La2Pd8B in Amm2
functional: r2SCAN meta-GGA
Re(ε) at 633 nm: -1.5
Im(ε) at 633 nm: 23

Hf3Ni2CuZn3 in P-62m
functional: r2SCAN meta-GGA
Re(ε) at 633 nm: 7.2
Im(ε) at 633 nm: 29